The (Y_{Al}–O_{N}) defect complex in 2H-aluminum nitride (charge 0, spin 1/2, about C1 symmetry, nucleus: Al with 4 N at 1.87 to 1.90 Å, 3.09 Å from the atom with the most spin) was studied in DD-PBE0 on HSE06 geometries (remark: this charge is never the stable one), where its quadrupole coupling eQVzz/h of ²⁷Al equals 1.99 MHz and its net spin on the atom (in its Voronoi cell) equals 0.011 electrons.